Simulation summary

AlSnN (R-3m) | r2SCAN+rVV10 | formation energy per atom: -0.8 eV atom⁻¹
N5Ti4 (130) surface (I4/m, no. 87) | r²SCAN | surface energy: 1.3 J/m²
Cu3MnO4 (C2/m) | r2SCAN+U (remark: the magnetic order is undecided) | net magnetization: 0.0 μB/atom
magnesium zirconate (R3c, no. 161) | r²SCAN | r2SCAN electronic dielectric constant: 4.02